formula & system & theory & remark & charge state stable throughout the band gap of In0.5Ga0.5As [e] \\
\hline
Ga dangling bond (backed by two As and one O) with Ge in place of the Ga near the interface of Al2O3 on cation-terminated In0.5Ga0.5As(001) & in the In0.5Ga0.5As layer, 0.3 Å from its lower cation-terminated (001) boundary with Al2O3 (interface 2) & DFT (r2SCAN) & one site in one model; shallow levels aren't counted & 0.00 \\